Computed values

* α-cristobalite SiO2(101) terminated by 4.9 non-geminal single silanol groups per nm², reaction O-MoCl4* + H2 → O-MoHCl3* + HCl (co-reactant's ligand exchange; following O-H* + MoCl5 → O-MoCl4* + HCl; the grafted Mo is bonded to one O of the surface), surface cell area 1.63 nm²: r2SCAN+rVV10 (remark: this method missed its lab check on barriers) activation energy with respect to the adsorbed reactant 0.91 eV, transition-state energy relative to the separated reactants 0.84 eV, backward barrier from the adsorbed products 0.28 eV, overall activation energy, largest rise from any state to a later one, with desorption included 0.99 eV
* silicon (100)-(2×1) surface, dimer dangling bonds each saturated by one H, reaction Si-H* + ZrCl4 → Si-ZrCl3* + HCl (ligand exchange on a hydrogen-ended surface), surface cell area 1.18 nm²: ωB97M-V//r2SCAN+rVV10 with a CCSD(T) cluster correction (remark: not checked against measurements) activation energy with respect to the adsorbed reactant 1.76 eV, transition-state energy relative to the separated reactants 1.17 eV, backward barrier from the adsorbed products 0.26 eV, overall activation energy, largest rise from any state to a later one, with desorption included 1.87 eV
* bare m-HfO2(-111) surface, etch step COF2(g) → COF (on 1 Hf and 1 O) + F (on 1 Hf) (COF2 breaking its C-F bond), surface unit cell of 1.31 nm²: r2SCAN+rVV10 (remark: not checked against measurements; no saddle was found; the barrier from the intact adsorbed state is unknown) transition-state energy relative to the initial state of the path 0.00 eV
* AlN(10-10) with NH2 on every surface Al and H on every surface N, one per atom, reaction N-AlEt2* + NH3 → N-AlEt(NH2)* + C2H6 (co-reactant's ligand exchange; following N-H* + AlEt3 → N-AlEt2* + C2H6; the grafted Al is bonded to one N and one NH2 of the surface), surface cell area 0.93 nm²: rev-vdW-DF2//r2SCAN+rVV10 (remark: r2SCAN+rVV10 missed its lab check on barriers; a higher saddle may lie on the way) activation energy with respect to the adsorbed reactant 1.36 eV, transition-state energy relative to the separated reactants 0.98 eV, backward barrier from the adsorbed products 1.95 eV
* non-crystalline Al2O3 with 7.2 surface OH groups per square nanometer, reaction WOCl4 → WOCl3* + Cl* (with one of the surface's O pulled off it and onto the W in the product's settled form), 1.11 nm² surface unit cell: rev-vdW-DF2//r2SCAN+rVV10 (remark: r2SCAN+rVV10 missed its lab check on barriers; a higher saddle may lie on the way; includes a surface proton's move; one patch of a glass that a learned potential made; other bonds change too; the slab has a lower form) energy barrier with respect to the adsorbed state 0.61 eV
* (0001)-oriented β-Si3N4 covered by NH2 and NH species at respective areal densities of 6.0 and 6.0 per nm², etch step (*N)2ZrF2 + H2O(g) → (*N)ZrF2(OH) + *NH (H2O breaking the Zr-N back bond; once the site has reacted with 1 HF; Zr in place of the reacting Si atom; the site also has a dative bond to *NH; the site also has a dative bond to *NH2), 1.50 nm² supercell: r2SCAN+rVV10 (remark: this method missed its lab check on barriers) reaction barrier measured from the adsorbed initial state 1.32 eV, transition-state energy relative to the separated reactants 0.64 eV, reverse activation energy 1.34 eV
* uncovered W(110) surface, reaction Hf(NMe2)4 → Hf(NMe2)3* + NMe2* (dissociative adsorption), surface cell area 1.13 nm²: r2SCAN+rVV10 (remark: this method missed its lab check on barriers) activation energy with respect to the adsorbed reactant 0.44 eV, transition-state energy relative to the separated reactants -3.57 eV, reverse activation energy 0.02 eV
* clean germanium (100) surface with p(2×2) ordering of buckled dimers, reaction B2H6 → B2H5* + H*, 1.28 nm² surface unit cell: r2SCAN+rVV10 (remark: this method missed its lab check on barriers; a lower path may exist; other bonds change too) energy barrier with respect to the adsorbed state 0.55 eV, transition-state energy relative to the separated reactants 0.18 eV
* amorphous ZrO2, reaction Zr-O + H2O → Zr-OH + H-O of one molecule with one Zr-O bond, at one 2.02 Å bond picked as typical, with the attacked Zr bonded to 7 O, and the leaving O to 3 Zr at angles of 107° and 145° to the bond: r2SCAN+rVV10 (remark: barely checked against measurements; a learned potential made the glass; other bonds change too; probably about 0.2 eV too low, to judge by coupled cluster on molecules; the search is unsure in glasses with a metal; includes the molecule's move from another atom, where it may react more easily; the attacked bond doesn't fully break) E_act with respect to the molecule's most favorable state next to the bond 0.81 eV
* adsorbate-free NiO(100), etch step CHF3(g) → CHF2 (near the surface, with no covalent bond to it) + F (on 1 Ni) (CHF3 breaking its C-F bond), surface unit cell of 1.38 nm²: rev-vdW-DF2//r2SCAN+rVV10 (remark: not checked against measurements; its electronic state is in doubt; no Hubbard U) reaction barrier with respect to the adsorbed reactant 1.97 eV, transition-state energy relative to the separated reactants 1.74 eV, reverse activation energy 0.30 eV, overall activation barrier (maximum energy increase from any state to a subsequent one) 1.97 eV
* H-precovered Si0.75Ge0.25(001)-(2×1), reaction site excepted, reaction Si2H6(g) → SiH3* + SiH3* (dissociative adsorption) at the two atoms of one dimer (bare Si and bare Si), surface cell area 2.41 nm²: HSE06-D3(BJ)//r2SCAN+rVV10 (remark: r2SCAN+rVV10 missed its lab check on barriers; one random arrangement of the alloy) activation energy with respect to the adsorbed reactant 0.36 eV, transition-state energy relative to the separated reactants -0.27 eV, reverse activation energy 2.60 eV, effective energy barrier (largest climb from any state to any later state on the path) 0.36 eV
* Cl-terminated Si0.5Ge0.5(100)-(2×1) (one Cl per dimer atom), reaction SiH3Me → SiH2Me* + H* (SiH3Me = methylsilane), 1.22 nm² surface unit cell: optB88-vdW//r2SCAN+rVV10 (remark: r2SCAN+rVV10 missed its lab check on barriers; one random arrangement of the alloy) energy barrier with respect to the adsorbed state 1.67 eV, transition-state energy relative to the separated reactants 1.41 eV
* Cu2O(100) with 5.6 bridging OH/nm² (model of native copper oxide), reaction O-H* + Ru(PhEt)(Et-chd) → O-Ru(Et-chd)(PhEt·H)* (Ru(PhEt)(Et-chd) = (1-ethyl-1,4-cyclohexadiene)(ethylbenzene)ruthenium), 1.43 nm² surface unit cell: r2SCAN+rVV10 (remark: this method missed its lab check on barriers; a lower path may exist; crowded by its periodic images) energy barrier with respect to the adsorbed state 1.62 eV
* amorphous Ta2O5 with 4.7 OH per nm², reaction O-H* + Ru(EtCp)2 → O-Ru(EtCp)* + EtCpH (Ru(EtCp)2 = bis(ethylcyclopentadienyl)ruthenium) at a full inhibitor layer of (dimethylamino)trimethylsilane (bound by SiMe3(NMe2) + H* → SiC3H9* + C2H7N; 3.9 per nm²), 1.27 nm² cell: rev-vdW-DF2//r2SCAN+rVV10 (remark: not checked against measurements; crowded by its periodic images; from a constrained structure, not a true saddle; one patch of a glass that a learned potential made; the slab has a lower form) energy barrier with respect to the adsorbed state 6.88 eV
* hydroxylated wurtzite ZnO(10-10), with 3.0 terminal OH, 3.0 bridging OH and 3.0 H2O per nm², reaction O-H* + ZrCl4 → O-ZrCl3* + HCl (first ligand exchange), surface cell area 1.34 nm²: HSE06-D3(BJ)//r2SCAN+rVV10 (remark: r2SCAN+rVV10 missed its lab check on barriers; other bonds change too; the saddle may be that of another motion) activation energy with respect to the adsorbed reactant 1.30 eV, transition-state energy relative to the separated reactants -1.05 eV, backward barrier from the adsorbed products 0.08 eV
* amorphous WO3 with 4.1 OH per nm² (a model of tungsten's native oxide), reaction O-H* + Ru(cymene)(chd) → O-Ru(chd)(cymene·H)* (Ru(cymene)(chd) = (1,3-cyclohexadiene)(p-cymene)ruthenium), 1.46 nm² cell: HSE06-D3(BJ)//r2SCAN+rVV10 (remark: r2SCAN+rVV10 missed its lab check on barriers; a lower path may exist; an electron probably moves on adsorption; its electronic state is in doubt; one patch of a glass that a learned potential made; the adsorbed molecule is an ion) energy barrier with respect to the adsorbed state 2.03 eV
* SnF4(001), ligand transfer F* + SiCl4 → Cl* + SiFCl3, which hands Cl to a top Sn atom (originally bonded to 6 F), surface unit cell of 1.65 nm²: r2SCAN+rVV10 (remark: this method missed its lab check on barriers) reaction barrier with respect to the adsorbed reactant 1.01 eV, transition-state energy relative to the separated reactants 0.65 eV, backward barrier from the adsorbed product state 1.91 eV, overall energy barrier, desorption included (largest energy rise from any state to any later state) 1.01 eV